Simulation summary

At the r2SCAN level, Mn2Fe in P-62m shows an Im ε_inter at ħω = 0.5 eV of 18, an Im ε_inter at ħω = 0.75 eV of 8.6, an Im ε_inter at ħω = 1 eV of 24, an Im ε_inter at ħω = 1.25 eV of 36, an Im ε_inter at ħω = 1.5 eV of 30 and an Im ε_inter at ħω = 2 eV of 23.
According to r2SCAN, NdNiGa in Pnma has an Im ε_inter at ħω = 0.5 eV of 64, an Im ε_inter at ħω = 0.75 eV of 39, an Im ε_inter at ħω = 1 eV of 32, an Im ε_inter at ħω = 1.25 eV of 22, an Im ε_inter at ħω = 1.5 eV of 20 and an Im ε_inter at ħω = 2 eV of 21.